DFT results

compound  space group  case  theory  result
CuIn2Al3O8  P1  Sn substituting for In (site 2 of 2), 1 in 4  RPBE  density of states N(E) averaged over approximately E$_{F}$ ± 0.4 eV 0.051 states/eV per atom
tetragonal RuFe$_{2}$Pt  P4/mmm  Ru-site Au (AuRu), 1 out of 8  DFT-PBEsol  density of states N(E) averaged over approximately E$_{F}$ ± 0.4 eV 1.011 states/eV per atom; net spin magnetic moment per cell 0.001 Bohr magnetons; maximum atom-resolved spin moment 2.596 Bohr magnetons
C14 HfAl2  P63/mmc  Zr substituting for Hf, 1 in 12  DFT-PBEsol  density of states N(E) averaged over approximately E$_{F}$ ± 0.4 eV 0.356 states/eV per atom
orthorhombic ordered CuIn$_{0.5}$Al$_{1.5}$  Fmm2  -  DFT-PBE  density of states N(E) averaged over approximately E$_{F}$ ± 0.4 eV 0.338 states/eV per atom